Computed values

When cadmium tin oxide (CdSnO<sub>3</sub>) (Cmcm) is calculated with r2SCAN, the volume is 12.0 Å³/atom.
When Mo<sub>2</sub>Ru<sub>3</sub>Al intermetallic (P4/mmm) is calculated with mBEEF, the volume is 13.9 Å³/atom.